Simulation summary

Formula	Case	Functional	Remark	Initial-state contribution to the defect-induced Si 2p binding-energy shift ΔEB of an individual atom 3.1 Å from the defect center (algebraically higher of 2 distinct shifts at that distance) [eV]	Defect-induced initial-state Si 2p core-level shift for one atom 3.2 Å from the defect center [eV]	Defect-induced initial-state O 1s core-level shift for one atom 3.5 Å from the defect center [eV]	Defect-induced initial-state Si 2p core-level shift for one atom 3.8 Å from the defect center [eV]	Defect-induced initial-state Si 2p core-level shift for one atom 3.9 Å from the defect center [eV]	Defect-induced initial-state Si 2p binding-energy shift for one atom 4.0 Å from the defect center (lower-valued of 2 site types at that distance) [eV]
SiO2 on Si(001) (model 2)	Si dangling bond (backed by two O and one Si) (charge +1; at the interface; nearest its centre are Si at 0.0 Å, O at 1.6 Å and O at 1.6 Å) in a stack	PBEsol on HSE06 geometries	atoms' shifts narrowly missed their lab check; one small model of the interface; the defect has rebonded away from its first site	0.41	0.34	0.22	0.16	0.18	0.04